{"formula": "NiCl2(10-14) with a single extra NiCl2 formula unit", "case": "reaction Ni* + TMEDA(g) → Ni(TMEDA)* (TMEDA = tetramethylethylenediamine) at the added Ni atom (originally bonded to 4 Cl), 1.44 nm² cell", "xc": "rev-vdW-DF2//r2SCAN+rVV10", "remark": "not checked against measurements", "reaction energy of the ligand uptake step [eV]": -2.62}
{"formula": "amorphous Si3N4 with NH2 and NH surface densities of 4.3 and 4.3 nm⁻²", "case": "etch step (*N)2(*NH)Si(NH2) + HF(g) + H2O(g) → (*N)2SiF(NH2)···*NH2 + H2O(g) (HF adding across the Si-N back bond (to *NH), with H2O as the proton's relay), at the Si that starts bonded to N at 1.71, N at 1.71, N at 1.81 and N at 1.85 Å, 1.16 nm² cell", "xc": "HSE06-D3(BJ)//r2SCAN+rVV10", "remark": "one patch of a glass that a learned potential made; one site of one small amorphous model; the surface is metastable, as it has a lower form", "calculated E_gap (thin slab, incl. surface states, before reaction) [eV]": 4.34, "pre-reaction highest occupied energy level of the slab with respect to vacuum [eV]": -5.17, "slab conduction band minimum (CBM) including surface states, relative to vacuum, before reaction [eV]": -0.83}
{"formula": "P at a Mo site of the coincidence interface joining the (110) face of tetragonal MoSi2 to the (0001) face of β-Si3N4", "case": "one solute atom per 0.53 nm², matched at 3:1 surface cells, rotated by 29.9°, Si3N4 strained by 3.1% and 2.8%", "xc": "DFT-r2SCAN", "remark": "not checked against measurements; an idealized interface, with no sites tried inside the Si3N4; the fracture surfaces are metastable", "bulk-to-free-surface segregation energy of a substitutional solute, bulk MoSi2 to MoSi2 fracture surface (negative ⇒ segregation favoured) [eV]": -4.61}
{"formula": "clean TiN(100) slab", "case": "P atom (in Cl2P; bonded to 2 Cl, and to Ti of the surface) of reacted PCl3 (split into Cl2P (on Ti) and Cl (on Ti)), coverage 0.86 per nm²", "xc": "RPBE ΔSCF on r2SCAN+rVV10 geometries", "remark": "not checked against measurements; other products may be lower", "EB(P 2p3/2) + Φ(adsorbate-free surface) − EB(P 2p3/2 of P bonded to 3 Cl in gas-phase PCl3) [eV]": -6.83}
{"formula": "bixbyite In2O3", "sg": "Ia-3", "case": "beryllium replacing indium, charge +1, spin 1, on the In site with 6 O at a mean 2.19 Å, about C1 symmetry, nucleus: In with 6 O at 2.14 to 2.32 Å, 2.24 Å from the atom with the most spin", "xc": "r2SCAN on HSE06 geometries", "remark": "a lower, rearranged state exists", "Voronoi spin population of the atom [electrons]": -0.006}
{"formula": "MoBr4 adsorbed on the N(CH3)2-precovered Si-terminated Mo3Si(110) surface (3.7 N(CH3)2/nm²)", "case": "1.35 nm² cell", "xc": "optB88-vdW//rev-vdW-DF2", "remark": "the same calculation in rev-vdW-DF2 missed its lab check on clean surfaces; the layer rearranges into a higher form than its reference, and a lower one may exist; the search may have missed a lower arrangement of the layer", "energy of adsorption (negative = exothermic) [eV]": -2.14}
{"formula": "clean (010) face of beta-Ga2O3", "case": "etch step *OH + *OH → *O + H2O(g) (H2O forming from OH and a neighbouring OH; once the site has reacted with 2 HF), 1.37 nm² cell", "xc": "RPBE//r2SCAN+rVV10", "remark": "not checked against measurements; a better way to the gas may need less; a higher saddle may lie on the way; the initial surface may have a lower form; the saddle covers only a later part of the step; the surface is metastable, as it has a lower form", "overall Ea (max. rise from any state to a later one, incl. desorption) [eV]": 2.12}
{"formula": "F loss from TaF5* to give TaF4* and F* on the Si-terminated (10-12) facet of TaSi2 already carrying 15.7 Si adatoms per nm²", "case": "1.53 nm² cell", "xc": "optB88-vdW//rev-vdW-DF2", "remark": "this method puts whole depositions too far uphill; the surface itself rearranges; the layer rearranges into a lower form than its reference; an adsorbed state may be short-lived; the layer has a lower arrangement that the search missed; the layer is metastable", "ΔrE for separately adsorbed species [eV]": -0.02}
{"formula": "TS of the ligand exchange Sn(CH3)3Cl(g) + Al(CH3)3(g) → Sn(CH3)4(g) + Al(CH3)2Cl(g)", "case": "singlet path", "xc": "ωB97X-D3(BJ)", "length of the Sn-Cl bond being cleaved [Å]": 2.67, "Sn-Cl Mayer bond order (breaking bond)": 0.45, "length of the Al-C bond being cleaved [Å]": 2.05, "Al-C Mayer bond order (breaking bond)": 0.75, "forming Sn–C bond length [Å]": 2.68, "Mayer bond order (MBO) of the Sn–C bond being formed": 0.34}
{"formula": "a-HfO2 with 6.7 surface OH sites per nm²", "case": "band of the O-H stretch of weakly hydrogen-bonded OH bonded to two Hf (the lower in wavenumber of 2 such; one mode per cell) at the reacting site after the step O-H* + HfCl4 → O-HfCl3* + HCl, 1.2 nm² cell", "xc": "rev-vdW-DF2", "remark": "not checked against measurements; one small patch, and a learned potential made the glass; the product may have lower forms", "integrated IR absorption intensity per cell, polarised along the surface normal [km/mol]": 77}
{"formula": "Al8SbAs7", "sg": "F-43m", "case": "interstitial ruthenium, an ordered alloy", "xc": "DFT-r2SCAN", "remark": "the spin is unsure; a lower state may be missing", "unpaired electron count at charge +2": 0.0, "unpaired electron count at charge +1": 1, "unpaired electron count at charge 0": 2, "μ_Ru in the PAW sphere at defect charge state q = +1 [μ_B]": 0.80, "μ_Ru in the PAW sphere at defect charge state q = 0 [μ_B]": 1.48}
{"formula": "SiH4 adsorbed on Co/Si-terminated CoSi(100) precovered with 3.4 CO per nm²", "case": "1.17 nm² cell", "xc": "r2SCAN+rVV10//rev-vdW-DF2", "remark": "the same calculation in rev-vdW-DF2 missed its lab check on clean surfaces; it may split as it lands; the slab's lower magnetic state isn't used", "energy of adsorption (negative = exothermic) [eV]": -1.51}
{"formula": "amorphous SiO_x (x = 1.75) in a supercell of composition Si40O70", "case": "one NH3 molecule, at one cell's lowest site, centred 2.69 Å from the nearest atom of the undisturbed glass, closest contact N to Si 2.46 Å, at rest", "xc": "r2SCAN+rVV10", "remark": "the glass is a bond-switching model", "highest harmonic vibrational wavenumber of the guest in the rigid glass [cm⁻¹]": 3550, "2nd highest harmonic frequency from the guest-only partial Hessian [cm⁻¹]": 3530, "3rd highest harmonic normal-mode frequency of the gas species with the glass network fixed [cm⁻¹]": 3410, "rigid-host harmonic frequency ω of guest mode 4 (in descending order of frequency) [cm⁻¹]": 1640, "rigid-host harmonic frequency ω of guest mode 5 (in descending order of frequency) [cm⁻¹]": 1630, "rigid-host harmonic frequency ω of guest mode 6 (in descending order of frequency) [cm⁻¹]": 1160}
{"formula": "amorphous gallium-zinc oxide (5:1 Ga:Zn)", "case": "O atom (bonded to 2 Ga; 3.72 Å from the defect) at an O vacancy with one H 4.0 Å away (charge +1; as H on metal; the missing O was bonded to 3 Ga; the metals nearest to the vacant site are Ga at 1.7 Å, Ga at 2.1 Å, Ga at 2.4 Å, Ga at 3.0 Å and Ga at 3.4 Å)", "xc": "LAK on r2SCAN geometries", "remark": "such values missed their lab check; a learned potential made the glass; includes a lasting rearrangement of the glass", "C_Q(¹⁷O) [MHz]": -4.53}
{"formula": "Si dangling bond (backed by two Si and one Ge) with P in place of the Si near the interface of SiO2 on Si0.5Ge0.5(001) strained to Si", "case": "0.8 Å into the Si0.5Ge0.5 from interface 2", "xc": "DFT-r2SCAN", "remark": "one site in one model; shallow levels aren't counted", "sole stable charge state within the Si0.5Ge0.5 band gap [e]": 0.00}
{"formula": "polar o-Hf0.25Zr0.75O2 with 6.25% of the cations replaced by Sc and 1.56% of the O sites left vacant as compensation", "case": "stress-free, one quasi-random Zr23Hf7Sc2O63 cell, uniform polarization reversal with the polar and spacer layers swapping roles", "xc": "DFT (LDA)", "remark": "not checked against measurements", "barrier height for polarization switching [meV per formula unit]": 37.5, "reaction energy of polarization switching, E_final − E_initial, without dopant rearrangement [meV per formula unit]": 14.6, "spontaneous polarisation along c, taken as half the switched charge [μC/cm2]": 52.1}
{"formula": "gaseous Gd(hmds)(C10H9)2 (C10H9 has SMILES Cc1cc2cccc[c-]2c1)", "case": "from the crystal with space group P21/c, 4 formula units per primitive cell", "xc": "rev-vdW-DF2", "μ [D]": 1.22, "average Gd-N bond distance [Å]": 2.248, "average Gd-C bond distance [Å]": 2.701}
{"formula": "gas-phase dissociative electron attachment e⁻ + SiCpF3 → SiCpF2 + F⁻", "xc": "CCSD(T)//ωB97X-D3(BJ)", "remark": "not checked against measurements", "0 K thermochemical limit for the reaction [eV]": 3.69}
{"formula": "amorphous multicomponent oxide with In, Ga and Zn cations in a mole ratio of 1:4:1", "case": "O atom (bonded to 2 Ga and 1 Zn; 3.66 Å from the defect) at an O vacancy holding two H (charge 0; as two H on metals; the missing O was bonded to 3 Ga; nearest metals Ga at 2.1 Å, Ga at 2.3 Å, Ga at 2.9 Å, Zn at 3.0 Å and Ga at 3.2 Å)", "xc": "DFT-r2SCAN", "remark": "such values missed their lab check; a learned potential made the glass; includes a lasting rearrangement of the glass", "C_Q(¹⁷O) [MHz]": 5.80, "asymmetry parameter of the nuclear quadrupole interaction": 0.58}
{"formula": "VCl4 + (CH3)2NNH2 → V(CH3N(CH3)NH)Cl3 + HCl (protonolysis, gas phase)", "xc": "ωB97M-V//ωB97X-D3(BJ)", "remark": "this method missed its lab check on transition metals' reaction enthalpies", "ΔHr(T = 298 K) [kJ mol⁻¹]": -48.3, "reaction free energy ΔG at 100 °C and 1 bar [kJ mol⁻¹]": -39.4, "reaction free energy ΔG at 200 °C and 1 bar [kJ mol⁻¹]": -37.1, "reaction free energy ΔG at 300 °C and 1 bar [kJ mol⁻¹]": -35.1, "reaction free energy ΔG at 400 °C and 1 bar [kJ mol⁻¹]": -33.2}
{"formula": "α-Al2O3", "case": "germanium–germanium complex (Ge_Al–Ge_Al), charge +1, spin 1/2, about C3 symmetry, nucleus: O with 3 Al at 1.85 to 2.00 Å and 1 Ge at 1.89 Å, 1.89 Å from the atom with the most spin, mean of 3 alike", "xc": "r2SCAN on HSE06 geometries", "remark": "this charge is never the stable one", "Voronoi spin population of the atom [electrons]": 0.108}
{"formula": "amorphous In-Zn oxide (In:Zn = 1:2)", "case": "O atom (bonded to 2 In and 2 Zn at 1.93 to 2.35 Å), defect-free, quenched sample 4", "xc": "LAK on r2SCAN geometries", "remark": "such values missed their lab check; a learned potential made the glass", "C_Q(¹⁷O) [MHz]": 1.88}
{"formula": "monatomic hydrogen adsorbed on the (211) facet of Rh after adsorption of ethyl-Cp groups to an areal density of 1.7 nm⁻²", "case": "1.78 nm² cell", "xc": "r2SCAN+rVV10//rev-vdW-DF2", "remark": "the same calculation in rev-vdW-DF2 missed its lab check on clean surfaces; the slab's lower magnetic state isn't used", "ΔEf (vs. H2(g)) [eV]": -0.62}
{"formula": "bilayer of H-MoSTe (S-Mo-Te from the bottom) on H-MoSTe (Te-Mo-S from the bottom) sliding from AbA BcB to AbA CaC stacking", "case": "sites lettered from the bottom, anions in capitals", "xc": "r2SCAN+rVV10", "remark": "not checked against measurements", "energy barrier per unit area for interlayer sliding [meV/Å^2]": 1.837, "peak interlayer shear stress τ_max [MPa]": 478, "monolayer C11^2D [N/m]": 114.6, "monolayer C12^2D [N/m]": 24.9}